First-principles data

1. ordered Mg0.125Zn0.875Se in F-43m, point defect Ge_Se, ordered-alloy host, Wyckoff position 16e, coordinated by 4 Zn atoms (mean bond length 2.47 Å): hybrid DFT (HSE06) minimum Ge–Zn interatomic distance in charge state 0 2.39 angstrom, off-centre displacement of the Ge atom at charge 0 0.12 angstrom, minimum Ge–Zn interatomic distance in charge state -1 2.37 angstrom, off-centre displacement of the Ge atom at charge -1 0.09 angstrom, minimum Ge–Zn interatomic distance in charge state -2 2.34 angstrom, off-centre displacement of the Ge atom at charge -2 0.03 angstrom